DFT results

Cd2Rh2Ge (space group C2/m) by HSE12s → density of states N(E) averaged over approximately E_F ± 0.4 eV 0.333 states/eV per atom
Y2BC3 (space group Imm2, #44) by PBEsol → density of states N(E) averaged over approximately E_F ± 0.4 eV 0.250 states/eV per atom, frequency of the highest optical mode at Γ in the computed cell 872.2 cm-1
ordered Al0.25In0.75Te (space group Pm-3m, #221) by PBEsol → density of states N(E) averaged over approximately E_F ± 0.4 eV 0.395 states/eV per atom, frequency of the highest optical mode at Γ in the computed cell 131.6 cm-1, energy of mixing ΔE_mix (reference states: InTe and AlTe, both in space group Fm-3m) 26.16 meV per atom
HgAsP (space group P3m1) by LDA (remark: doubtful: it relaxed to a cell whose proportions differ from the given one's by over 8%) → density of states N(E) averaged over approximately E_F ± 0.4 eV 0.204 states/eV per atom
Pd2B (space group Pnnm) by BLYP → density of states N(E) averaged over approximately E_F ± 0.4 eV 0.294 states/eV per atom
Cr2Ru5Ir (space group I4/mmm, #139) by r2SCAN (remark: not the ground state; doubtful) → density of states N(E) averaged over approximately E_F ± 0.4 eV 1.053 states/eV per atom
TiMo5 (space group P2/m, #10) by LDA → density of states N(E) averaged over approximately E_F ± 0.4 eV 0.540 states/eV per atom
ZnZrBi (space group P4/nmm, #129) by optPBE-vdW → density of states N(E) averaged over approximately E_F ± 0.4 eV 0.513 states/eV per atom